Simulation summary

Compound  Space group  Case  Method  Remark  Result  lab value
Eu2CdB2O6  C2/m  -  PBE+U  -  unit cell dimension a 9.444 Å; lattice constant b 5.280 Å; unit cell dimension c 6.454 Å; lattice angle β of the conventional cell 118.4 degrees  -
In4Si3O12  I-43d  -  DFT (PBEsol)  -  calculated density 5.235 g/cm³; mean nearest-neighbour (NN) spacing 1.758 Å; unit cell dimension a 9.772 Å; ⟨d_NN⟩ (In site, 3-fold coordination) 2.153 Å  -
CuPt-ordered InAlP2  R3m  -  hybrid DFT (HSE06)  -  theoretical minimum direct band gap 2.494 eV  Al0.5In0.5P (alloy, F-43m): smallest direct gap = 2.61 eV (film, 6e+17 carriers per cm³, p-type cladding layer in laser structure, photoreflectance)
Ge2AsP  -  sheet, +4.5% biaxial strain in its plane  DFT (PBE)  doubtful  CBM depth below vacuum 4.32 eV  -
Sc2Fe7P4  Pmn2_1  -  DFT (PBE)  -  unit cell dimension a 3.644 Å; lattice constant b 9.094 Å; unit cell dimension c 9.815 Å  -
KCdI3  Pm-3m  at 4 GPa  DFT (PBEsol)  -  DOS within ~0.2 eV of E_F 0.233 states/eV per atom  -
WMoTe4  -  sheet, +1.6% biaxial strain in its plane  DFT-LDA  -  CBM depth below vacuum 4.03 eV  -
La2AgZnSb4  P-4m2  (001) biaxial strain, ε = -1%  PET-OMAD-S (machine-learned potential)  -  ΔE vs. the undeformed cell 1.465 meV per atom; mean biaxial stress (tension positive) -0.958 GPa  -
Li2Br3  R-3c  using the Li2I3 cell parameters  WC  -  DOS within ~0.2 eV of E_F 1.515 states/eV per atom  -
Hg2SeTe  Amm2  -  MACE-MPA-0 (machine-learned potential)  -  formation energy per atom -0.06 eV per atom  -
Cu2GaAlO4  P-3m1  uniaxial strain ∥ [11-20]: +1%  DFT (PBEsol)  doubtful  m_h* (harmonic average over directions) 2.438 mₑ  -
Pd2Na  P63/mmc  -1.2% biaxial strain in the (0001) plane  DFT (PBE)  -  out-of-plane strain normal to (0001) 0.782 %  -